Within ωB97X-D3(BJ), the first-order saddle point along the gas-phase silylation pathway from MoOF₄ + Si₂Cl₆ to MoO(SiCl₃)F₃ + SiCl₃F (singlet path) is found to have a r(Si–F) for the bond being formed of 1.69 Å and a Mayer bond order (MBO) of the Si–F bond being formed of 0.76.